First-principles data

optB88-vdW//r²SCAN+rVV10 gives an inhibitor layer of methanesulfonic acid (bound by MeSO3H + OH* → CH3SO3* + H2O) on non-crystalline SiO2 with 4.1 surface OH groups per square nanometer (1.45 nm² surface unit cell) (remark: r2SCAN+rVV10 missed its lab check on layers' densities and losses; one patch of a glass that a learned potential made; the slab has a lower form) a reaction energy per added molecule (from 0 to 0.7 per nm²) of -0.51 eV, a reaction energy per added molecule (from 0.7 to 1.4 per nm²) of -0.25 eV, a reaction energy per added molecule (from 1.4 to 2.1 per nm²) of -0.23 eV, a reaction energy per added molecule (from 2.1 to 2.8 per nm²) of -0.16 eV, a reaction energy per added molecule (from 2.8 to 3.4 per nm²) of -0.23 eV and a reaction energy per added molecule (from 3.4 to 4.1 per nm²) of 0.53 eV.
r²SCAN+rVV10 predicts that a reconstructed, F-bearing fluorinated monoclinic ZrO2(-111) surface with 4.5 HF adsorbed per nm² (surface unit cell of 1.33 nm²) (remark: a rebuilt layer, which a real surface needn't reach) has a mean Bader charge before the modification (surface O bonded to 1 H of the added atoms) of -1.30 e, a mean Bader charge after the modification (surface O bonded to 1 H of the added atoms) of -1.28 e, a mean length of the intact back bonds to Zr before the modification (surface O bonded to 1 H of the added atoms) of 2.101 Å and a mean length of the intact back bonds to Zr after the modification (surface O bonded to 1 H of the added atoms) of 2.124 Å.
r²SCAN + one-dimensional multiphonon theory with HSE06 coupling predicts that As on O's site in β-Ga2O3 (C2/m) (on the O site with 3 Ga neighbours at a mean 1.91 Å, net spin 0 μB at charge +1 and 1 μB at charge 0, in a metastable form at charge +1) (remark: a lower electronic state was found; one charge is never the lowest (negative U); one vibration describes it poorly; from an extrapolated curve; other routes probably dominate; such values missed their lab check badly, and real capture can be far faster) has a direct multiphonon capture cross-section at 300 K (electron capture at charge +1) of 4.5e-19 cm².
PBE0-D3(BJ) gives the gas-phase reaction Fe(C6H6)(dmbd) → Fe(dmbd) + C6H6 (dmbd: 2,3-dimethylbutadiene) (remark: not checked against measurements) a bond dissociation enthalpy at 298 K of 157.1 kJ/mol and a reaction entropy at 298 K and 1 bar of 213 J/(mol K).
HSE06-D3(BJ)//r²SCAN+rVV10 gives the ligand transfer O* + NbCl5 → O-NbCl4* + Cl*, which hands Cl to a top Hf atom (originally bonded to 5 O) on uncovered amorphous HfO2 surface (surface unit cell of 1.19 nm²) (remark: not checked against measurements; one patch of a glass that a learned potential made) an adsorption energy before reaction (negative if bound) of -3.65 eV and a reaction energy (from the separated reactants to the product) of -3.62 eV.
r²SCAN+rVV10 predicts that rutile TiO2 with 2 In for Ti and 2 Ta for Ti in 8 formula units (lowest arrangement found, stress-free, space group Ima2, the ideal rutile cell's axes a ≤ b) (remark: not checked against measurements; undoped rutile TiO2 comes out much too soft; includes local shifts around the defects) has a mean polar displacement of Ti along a of 0.000 Å, a mean polar displacement of Ti along b of 0.000 Å, a mean polar displacement of Ti along c of 0.057 Å and an ionic polarization from formal charges of 9.4 μC/cm².
PBE0-D3(BJ) predicts that the gas-phase reaction Ti(C5Me5)(NEtMe)3 → Ti(C5Me5)(NEtMe)2 + NEtMe (remark: not checked against measurements) has a bond dissociation enthalpy at 298 K of 245.5 kJ/mol and a reaction entropy at 298 K and 1 bar of 240 J/(mol K).
RPBE//rev-vdW-DF2 predicts that Al(C2H5)2(CH3)* dissociation to Al(C2H5)2* + CH3* on Al3Ta(110)-Al (remark: no saddle, as the path falls straight to the products) has an energy of the proposed path's top above the adsorbed reactant of 0.04 eV and an energy of the proposed path's top relative to the gas-phase reactant of -0.11 eV.